Calculated properties

| Crystal | Space group | System | Theory | Remark | Result | observed |
|---|---|---|---|---|---|---|
| monoclinic gallium sesquisulfide | - | (0 1 0) slab, 9.5 Å slab | PBE0@PBE | - | theoretical minimum vertical band gap 3.798 eV | bulk Ga2S3 (Cc): band gap = 3.2 eV |
| HfSSe | P3m1, No. 156 | 2D sheet, 5 ML | SevenNet-0+D3(BJ) (machine-learned potential) | - | cleaving energy 0.46 J/m2 | - |
| C11b Zr₂Cu | - | (0 0 1) slab, 5.5 Å slab | LDA | doubtful: it includes the strain energy of another functional's geometry | E_surf 2.28 J/m2 | - |
| Ga₄P₂AsSb | Cm, No. 8 | (0 1 0) slab, 4.0 Å slab | LDA | - | VBM depth below vacuum 5.37 eV | - |
| ordered Ge₀.₅Si₀.₅O₂ | P2₁/c, No. 14 | (0 1 0) slab, 4.3 Å slab | PBE+D3(BJ) | - | VBM depth below vacuum 8.75 eV | - |
| TiHfSe₂Te₂ | P3m1, No. 156 | point defect Sn_Ti, 1/4 substitution | r2SCAN+D3(BJ) | - | DOS within ~0.4 eV of E_F 0.236 states/eV per atom | - |
| ordered Ge₀.₂₅Si₀.₇₅ | C2/m, No. 12 | - | HSE06@PBE | - | theoretical minimum vertical band gap 1.493 eV | - |
| TaSiAs | P4/nmm, No. 129 | point defect Mn_Ta, 1/8 substitution | GGA-PBEsol | - | DOS within ~0.4 eV of E_F 0.274 states/eV per atom; spin polarization P close to the Fermi level 4.82 %; cell spin magnetic moment 2.179 Bohr magnetons; maximum spin magnetic moment on a single atom 2.108 Bohr magnetons | - |
| SnSi5C6 | Pm | - | PET-MAD-S 1.6 (machine-learned potential) | - | transverse acoustic velocity v_T in polycrystalline form 6.208 km/s; Debye characteristic temperature from elastic data 909.2 K | - |
| 1T-niobium disulphide | P-3m1, No. 164 | neutral point defect Hᵢ, (0001)-oriented, in-plane biaxial strain of +1%, supercell size 27 atoms | GFN1-xTB (tight binding) | doubtful: it relaxed to a cell whose proportions differ from the given one's by over 8% | DOS within ~0.4 eV of E_F 0.887 states/eV per atom | - |
| Ga₂InP₂As | Imm2, No. 44 | (0 1 0) slab, 4.0 Å slab | PW91 | - | VBM depth below vacuum 4.98 eV | - |
| AuCu3-type YSn3 | Pm-3m | (111) surface, 10.7 Å film | LDA | - | E_surf 0.56 J/m2 | - |
| OsMo | P-6m2, No. 187 | (11-20) slab, 9.6 Å slab | GGA-PBEsol | - | theoretical electronic band gap 0.00 eV | bulk OsMo (phase not stated): band gap = 0 eV (a metal, no gap) |
| BiAsF₁₀ | P4/m, No. 83 | - | PBE+D3(BJ) | - | E_f -1.85 eV per atom | - |
| ordered AlP₀.₅As₀.₅ | P3m1, No. 156 | (11-20) slab, 11.8 Å slab | HSE | - | theoretical electronic band gap 2.30 eV | - |
| Sc₂AgNaTe₄ | P4/mmm, No. 123 | - | GGA-PBEsol | - | V/N 25.4 Å³ per atom | - |